Q: What does r2SCAN molecular dynamics give for the recoil ejection of SiO from the surface of Si₀.₅Ge₀.₅(100) (2×1), H-capped on every dimer atom, with 19.6 nm⁻² of extra O added (kick along the outward normal to the group SiO as a whole with ligands that it shared with its neighbours, which has 2 Si-O, 1 Si-Ge and 1 O-Si bonds to the surface and whose Si lies 4.75 Å below the highest atom, 1.22 nm² cell at 0 K, one trajectory after a recoil of 16.37 eV) (remark: may be off, as the trajectory didn't conserve energy well)?
A: The SiO center-of-mass kinetic energy along the surface normal at 6.51 fs is 13.38 eV, the SiO center-of-mass kinetic energy along the surface normal at 13.8 fs is 8.67 eV, the SiO center-of-mass kinetic energy along the surface normal at 22.59 fs is 5.01 eV, the SiO center-of-mass kinetic energy along the surface normal at 36.09 fs is 2.43 eV, the SiO center-of-mass kinetic energy along the surface normal at 54.09 fs is 1.10 eV and the SiO center-of-mass kinetic energy along the surface normal at 87.09 fs is 0.39 eV.